Simulation summary

Co3PSi5 (P-3m1, No. 164), compare: mixture; RPBE; volume in RPBE: 13.05 Å³ per atom; formation energy in RPBE: -0.390 eV per atom